[DFT-r2SCAN] Cd4Se3Te [Pmm2]: average volume per atom = 30.4 Å³ per atom
[MACE-MPA-0 (machine-learned potential)] ScTaO4 (scandium tantalate) [Cmmm]: formation energy = -3.33 eV/atom